Y3Mg2Ru (Cmmm), (100) surface / r2SCAN / work function Φ: 3.3 eV
SrTe3O8 (P42/m, tetragonal) / DD-r2SCANH with spin-orbit coupling / calculated electronic band gap: 4.4 eV
Hf3Pb (I4/mmm, tetragonal), (112) slab / r2SCAN / surface energy σ: 1.4 J/m^2
LaPdGa6 (P4/mmm, tetragonal) / r2SCAN+rVV10, with faces that a learned potential relaxed and DFT didn't / 5 nm particle formation energy from slabs optimized with a machine learning potential rather than DFT: -0.421 eV/atom
AgTa3O8 (Ibam) / HSE06 / calculated electronic band gap: 3.7 eV
zircon-type TaBO4, (101) slab / HSE06, as a correction to r2SCAN / HSE06 electron affinity: 2.93 eV / HSE06 depth of the valence band maximum below the vacuum level: 8.18 eV
Nb2Fe3Co (P63/mmc, hexagonal) / PBEsol / mass per unit volume: 9.18 g/cm^3 / E_compound − E_competing phases: 5 meV atom⁻¹ / DOS at the Fermi level: 1.40 per eV per atom
Eu5Ru2O12 (C2/m) / r2SCAN / enthalpy of formation: -2.5 eV/atom